First-principles data

We ran optB88-vdW//rev-vdW-DF2 on the reaction Ru(tmm)* → Ru(CH2C(CH)CH2)* + H* on Ru(10-15) (tmm: trimethylenemethane) (remark: the same calculation in rev-vdW-DF2 missed its lab check) and found that its reaction barrier measured from the adsorbed reactant is 0.75 eV. We ran rev-vdW-DF2 on the reaction MoOF* → MoF* + O* on Mo(110) (remark: this method missed its lab check) and found that its reaction barrier measured from the adsorbed reactant is 0.67 eV.